First-principles data

Ag2 Cu1 In1 S4 (Ama2) | vdW-DF-cx | density of states within about 0.4 eV of the Fermi level 0.636 states/eV per atom
Mn3 Pt5 (P2/m) | HSE06 | density of states within about 0.4 eV of the Fermi level 0.370 states/eV per atom | largest spin moment on one atom 4.381 μB
Ag1 Cd1 Ti4 (Pmmn) | HISS | density of states within about 0.4 eV of the Fermi level 0.431 states/eV per atom
Ga1 In3 Mg12 Zn2 (P$\bar{6}$), +2% isotropic strain within the (10$\bar{1}$0) plane | r²SCAN | density of states within about 0.4 eV of the Fermi level 0.366 states/eV per atom | energy relative to the unstrained cell 4.396 meV/atom | mean in-plane stress, positive in tension 1.503 GPa
Re1 S8 Ta3 (P$\bar{6}$m2), +4.5% isotropic strain within the (0001) plane | r²SCAN+D3(BJ) | density of states within about 0.4 eV of the Fermi level 0.598 states/eV per atom | energy relative to the unstrained cell 63.06 meV/atom | mean in-plane stress, positive in tension 11.05 GPa
zeta-Fe2N-type CV$_{2}$, under uniaxial strain of +2% in the [100] direction | LDA | density of states within about 0.4 eV of the Fermi level 0.698 states/eV per atom
Si1 Zr2 (Pnma) | PBEsol | density of states within about 0.4 eV of the Fermi level 0.997 states/eV per atom
Br1 Ca2 Ni1 O3 (P4/nmm) | rVV10 | density of states within about 0.4 eV of the Fermi level 0.280 states/eV per atom | spin polarisation near the Fermi level 37.94 % | shear modulus (Hill average) 33.02 GPa | Young's modulus (Hill average) 83.07 GPa | elastic constant C11 146.6 GPa | elastic constant C12 65.23 GPa